First-principles data

A neutral V_C center in CGaTi2 MAX phase (C-rich) was studied in r2SCAN meta-GGA, where its unrelaxed formation energy equals 3.51 eV and its change of net moment equals 0.0 μB.
Within r2SCAN meta-GGA, a neutral In vacancy in SrAu2In2 (Pnma) (site 4c at 0.1 0.25 0.45, In-rich) (remark: ends as Au on In's site beside a vacancy of Au) is found to have a unrelaxed formation energy of 1.50 eV.
A neutral Be vacancy in TiBe12 (I4/mmm) (site 8i at 0.35 0 0, Be-rich) was studied in r2SCAN meta-GGA, where its unrelaxed formation energy equals 1.82 eV and its change of net moment equals 0.0 μB.
Within r2SCAN meta-GGA, a neutral V_O center in Gd6MoO12 (R-3) (site 18f at 0.04 0.18 0.89, O-rich) is found to have a unrelaxed formation energy of 5.72 eV and a change of net moment of 2 μB.
A neutral V_Mo center in C15 Mo2Zr (Fd-3m) (Mo-rich) was studied in r2SCAN meta-GGA, where its unrelaxed formation energy equals 3.85 eV and its change of net moment equals 0.0 μB.
A neutral V_Mg center in Ge6La4Mg7 (C2/m) (site 2a at 0 0 0, Mg-rich) was studied in r2SCAN meta-GGA, where its unrelaxed formation energy equals 0.75 eV and its change of net moment equals -2 μB.
A neutral Ag vacancy in AgZn2InTe4 (I-42m) (Ag-rich) was studied in r²SCAN+rVV10, where its unrelaxed formation energy equals 0.95 eV.
Within r2SCAN meta-GGA, a neutral V_Rh center in Er2RhSi3 (P63/mmc) (Rh-rich) is found to have a unrelaxed formation energy of 2.92 eV and a change of net moment without 4f moments of 0.0 μB.
Within r2SCAN meta-GGA, a neutral v_Pd center in PdTi4V (C2/m) (Pd-rich) is found to have a unrelaxed formation energy of 3.17 eV and a change of net moment of 0.0 μB.
Within r2SCAN meta-GGA, a neutral V_Al center in Al2NiSc (Cmcm) (Al-rich) is found to have a unrelaxed formation energy of 3.05 eV and a change of net moment of 0.0 μB.
Within r2SCAN meta-GGA, a neutral W vacancy in WGe2 (I4/mmm) (W-rich) is found to have a unrelaxed formation energy of 1.42 eV and a change of net moment of 0.0 μB.
Within r2SCAN meta-GGA, a neutral V_Ta center in Ru3Ta (P-6m2) (Ta-rich) is found to have a unrelaxed formation energy of 2.02 eV and a change of net moment of 0.0 μB.